Within rev-vdW-DF2, the reaction Rh(acac)(cod)* → Rh(CH3C(O)CHC(CH2)O)(cod)* + H* on Rh(111) precovered with 23.5 B per nm² (1.57 nm² cell, acac: acetylacetonate, cod: 1,5-cyclooctadiene) (remark: the layer has a lower arrangement that the search missed; the surface itself rearranges; the search may have missed a lower arrangement of the layer) is found to have a TS C···H distance (bond cleavage) of 1.81 Å, an absolute value of the transition-state imaginary frequency, frozen slab of 412 cm⁻¹, a net charge on the adsorbate at the saddle point (Bader partitioning) of -1.05 e and a ΔE$_{ZPE}$‡ for the forward reaction of -0.15 eV.